We ran r2SCAN on Zr3H5 (No. 12) and found that its volume per atom is 10.2 Å³ per atom.
We ran HSE06 on In2Se2S (No. 166) and found that its calculated smallest direct gap is 1.31 eV.
When the (110) surface of Co2MnGe (Fm-3m) is calculated with RPBE, the E_ads(H) from RPBE is -0.74 eV.
We ran r²SCAN+U+rVV10 on MnSe2O7 (No. 147) and found that its B0 is 38 GPa.
When the (103) surface of NbO2 (I41/amd) is calculated with r2SCAN, the surface energy σ is 1.17 J m⁻².
We ran PBEsol on Zn4CsSbTe3O16 (No. 2) and found that its B0 is 90 GPa.
When NiThBN (No. 129) is calculated with r²SCAN+rVV10, the net spin moment is 0.00 μB/atom.
When Ba2Sr2CuAsS3 (P63/mmc) is calculated with r2SCAN, the modulus of rigidity (G) is 33 GPa and the Young's modulus is 81 GPa.
When Mg2TaB4 (R-3m) is calculated with r2SCAN, the mass density is 5.88 g cm⁻³, the E_compound − E_competing phases is 65 meV per atom, the atomization energy per atom is 5.55 eV atom⁻¹ and the density of states at the Fermi level is 0.24 per eV per atom.
When BiAg47S24 (No. 38) is calculated with a learned potential, harmonic, on a structure that the potential relaxed and DFT didn't, the lowest Γ-point optical phonon frequency from a machine-learned potential (negative if imaginary) is 13 1/cm, the ω_max(Γ) (MLIP, no LO-TO splitting) is 347 1/cm, the minimum phonon frequency over cell-doubling q-points with a machine-learned interatomic potential (negative values denote imaginary frequencies) is -21 1/cm, the largest imaginary phonon frequency from a machine-learning potential (given as negative, 0 if none) is -21 1/cm and the maximum phonon frequency (machine-learning potential) is 352 1/cm.
We ran r2SCAN on Zr2B3 (No. 63) and found that its net spin moment is 0.00 μB/atom.
When LiSr2IrO6 (P1) is calculated with r2SCAN, the modulus of rigidity (G) is 34 GPa and the Young's modulus is 89 GPa.